Computed values

DFT-PBEsol gives As2OPb4 in No. 107 a theoretical density of 9.276 g/cc, an average distance from each atom to its closest neighbor of 2.596 Å, a unit-cell parameter a of 4.705 Å, a c-axis lattice parameter of 16.09 Å and a d_avg (Pb site to first-shell neighbours) of 2.463 Å.
DFT-PBEsol gives BiNa2Se6Ta in No. 148 a theoretical density of 5.854 g/cc, an average distance from each atom to its closest neighbor of 2.636 Å, a unit-cell parameter a of 7.520 Å, a c-axis lattice parameter of 15.81 Å and an average distance from the Se site to its 3 nearest neighbors of 2.756 Å.
DFT-PBEsol gives ErGa4Sc2 in No. 139 a theoretical density of 6.534 g/cc, an average distance from each atom to its closest neighbor of 2.729 Å, a unit-cell parameter a of 6.750 Å, a c-axis lattice parameter of 5.979 Å and an average distance from the Sc site to its 10 nearest neighbors of 2.892 Å.
DFT-r2SCAN gives CaO8Pd4 in No. 166 a theoretical density of 5.381 g/cc, an average distance from each atom to its closest neighbor of 2.062 Å, a unit-cell parameter a of 6.179 Å, a c-axis lattice parameter of 16.63 Å and an average distance from the Ca site to its 6 nearest neighbors of 2.398 Å.
r2SCAN+rVV10 predicts that SbBr3 in P-31m has a theoretical density of 4.488 g/cc, an average distance from each atom to its closest neighbor of 2.819 Å, a unit-cell parameter a of 6.954 Å, a c-axis lattice parameter of 6.388 Å and an average distance from the Br site to its 2 nearest neighbors of 2.819 Å. In the lab, SbBr3 (phase not stated) shows a density of 4.3 g/cm³ (298 K).
DFT-HSE06 predicts that Cd6O8Ti in No. 225 has a theoretical density of 6.954 g/cc, an average distance from each atom to its closest neighbor of 2.172 Å, a unit-cell parameter a of 9.330 Å and an average distance from the Cd site to its 6 nearest neighbors of 2.349 Å.
DFT-r2SCAN gives ordered Mg0.5Zn0.5Ti2Ag in No. 166 a theoretical density of 5.965 g/cc, an average distance from each atom to its closest neighbor of 2.681 Å, a unit-cell parameter a of 4.610 Å, a c-axis lattice parameter of 22.54 Å and a d_avg (Ti site to first-shell neighbours) of 2.921 Å.
DFT-r2SCAN gives Ba4Zr3Te10 in I4/mmm a theoretical density of 5.480 g/cc, an average distance from each atom to its closest neighbor of 3.017 Å, a unit-cell parameter a of 5.648 Å, a c-axis lattice parameter of 39.88 Å and a d_avg (Te site to first-shell neighbours) of 2.853 Å.
DFT-PBEsol predicts that CrFe5Ga2 in I4/mmm has a theoretical density of 8.820 g/cc, an average distance from each atom to its closest neighbor of 2.412 Å, a unit-cell parameter a of 3.968 Å, a c-axis lattice parameter of 11.26 Å and an average distance from the Ga site to its 14 nearest neighbors of 2.617 Å.
DFT-r2SCAN predicts that Hf2NbGe2 in P4/mbm has a theoretical density of 10.98 g/cc, an average distance from each atom to its closest neighbor of 2.637 Å, a unit-cell parameter a of 6.935 Å, a c-axis lattice parameter of 3.743 Å and an average distance from the Nb site to its 4 nearest neighbors of 2.721 Å.
DFT-r2SCAN predicts that ordered YAl0.25In0.75O3 in No. 2 has a theoretical density of 6.196 g/cc, an average distance from each atom to its closest neighbor of 2.084 Å, a unit-cell parameter a of 5.385 Å, a b-axis length of 5.718 Å, a c-axis lattice parameter of 8.000 Å and an average distance from the Al site to its 6 nearest neighbors of 1.959 Å.
DFT-r2SCAN predicts that Sr2Co2CuO5 in Amm2 has a theoretical density of 5.499 g/cc, an average distance from each atom to its closest neighbor of 2.044 Å, a unit-cell parameter a of 3.495 Å, a b-axis length of 3.867 Å, a c-axis lattice parameter of 19.51 Å and an average distance from the Sr site to its 8 nearest neighbors of 2.627 Å.
r2SCAN+D3(BJ) predicts that ordered AlGaSe1.5Te1.5 in No. 10 has a theoretical density of 5.441 g/cc, an average distance from each atom to its closest neighbor of 2.576 Å, a unit-cell parameter a of 6.658 Å, a b-axis length of 3.804 Å, a c-axis lattice parameter of 9.803 Å and an angle β between the conventional lattice vectors a and c of 91.63 degrees.
r2SCAN+D3(BJ) predicts that Bi7SbTe12 in No. 6 has a theoretical density of 7.417 g/cc, an average distance from each atom to its closest neighbor of 2.964 Å, a unit-cell parameter a of 12.31 Å, a b-axis length of 4.335 Å, a c-axis lattice parameter of 13.07 Å and an angle β between the conventional lattice vectors a and c of 90.14 degrees.
DFT-r2SCAN predicts that AlAu2InY in No. 129 has a theoretical density of 9.772 g/cc, an average distance from each atom to its closest neighbor of 2.760 Å, a unit-cell parameter a of 4.283 Å, a c-axis lattice parameter of 11.57 Å and an average distance from the In site to its 5 nearest neighbors of 2.727 Å.
DFT-r2SCAN gives quaternary Heusler CoFeGaMn in No. 216 (+1.5% biaxial strain in the (001) plane) a theoretical density of 8.303 g/cc, an average distance from each atom to its closest neighbor of 2.497 Å, a min. Mn–1NN distance of 2.497 Å, a first-shell Mn bond distance (max.) of 2.497 Å and a strain perpendicular to the (001) plane of -3.487 %.